{"formula": "(0001) face of beta-Si3N4 carrying 6.0 NH2 and 6.0 NH groups per square nanometer", "case": "etch step (*N)2(*NH)SiF + H2O(g) → (*N)2SiF(OH)···*NH2 (H2O adding across the Si-N back bond (to *NH); biaxially strained by +4%), 1.62 nm² cell", "xc": "r2SCAN+rVV10", "remark": "charges from the smooth valence density", "total Bader charge of the gas-derived atoms at the transition state [e]": -0.17, "net charge of the gas-derived atoms from Bader analysis of the adsorbed product state [e]": -0.31}
{"formula": "amorphous SiO2 with a surface OH density of 4.1 nm⁻²", "case": "etch step (*O)3SiF + MeOH(g) → (*O)2SiF(OCH3) + *OH (MeOH breaking the Si-O back bond), at the Si that starts bonded to F at 1.58, O at 1.60, O at 1.61 and O at 1.63 Å, whose 1.63 Å bond breaks, 1.45 nm² cell", "xc": "r2SCAN+rVV10", "remark": "one patch of a glass that a learned potential made; one site of one small amorphous model; the reference surface relaxed to a lower form; the surface is metastable, as it has a lower form; charges from the smooth valence density", "total Bader charge of the gas-derived atoms at the transition state [e]": -0.03, "net charge of the gas-derived atoms from Bader analysis of the adsorbed product state [e]": -0.08}